crystal & system & theory & remark & result \\
\hline
InGaZnO$_{4}$ (amorphous, quench rate = 270 K/ps) & O atom (bonded to 2 Ga and 1 Zn; 2.48 Å from the defect) at an O vacancy holding two H (charge 0; as two H on metals; the missing O was bonded to 1 In, 1 Ga and 2 Zn; nearest metals Ga at 1.8 Å, Zn at 2.0 Å, In at 2.2 Å, Zn at 2.3 Å and In at 3.6 Å) & LAK on r2SCAN geometries & such values missed their lab check; a learned potential made the glass & oxygen-17 quadrupolar coupling C_Q 5.79 MHz \\
amorphous In-Ga-Zn oxide (In:Ga:Zn = 4:1:1) & O atom (bonded to 3 In and 1 Ga; to 2 In and 1 Ga without the defect; 3.05 Å from the defect) at an O vacancy holding one H (charge -1; as H on metal; the missing O was bonded to 4 In; nearest metals In at 1.8 Å, In at 2.0 Å, In at 2.6 Å, In at 2.8 Å and In at 3.4 Å) & HSE06 on r2SCAN geometries & such values missed their lab check; a learned potential made the glass; it may ionize in a larger cell; metals trap two of the electrons, and in HSE06 such forms are almost never as stable as charge +1 & oxygen-17 quadrupolar coupling C_Q 3.26 MHz \\
amorphous In-Ga-Zn oxide (In:Ga:Zn = 5:1:6) & O atom (of a hydroxyl; neighbours Zn at 2.06 Å (which has 4 O), Zn at 2.11 Å (4 O), In at 2.25 Å (6 O); H at 1.001 Å; 1.0 Å from the defect) at interstitial H (charge +1; as a hydroxyl; nearest metals Zn at 2.4 Å, Zn at 2.5 Å, In at 2.5 Å, Zn at 2.5 Å and Ga at 2.6 Å) & HSE06 on r2SCAN geometries & such values missed their lab check; a learned potential made the glass & oxygen-17 quadrupolar coupling C_Q 4.63 MHz; quadrupolar asymmetry parameter η$_{Q}$ 0.62 \\
amorphous Ga2O3 & O atom (bonded to 3 Ga; 3.82 Å from the defect) at interstitial H (charge +1; as a hydroxyl; nearest metals Ga at 2.5 Å, Ga at 2.6 Å, Ga at 2.9 Å, Ga at 3.0 Å and Ga at 3.3 Å) & DFT (r2SCAN) & such values missed their lab check; a learned potential made the glass & oxygen-17 quadrupolar coupling C_Q 5.55 MHz; quadrupolar asymmetry parameter η$_{Q}$ 0.49 \\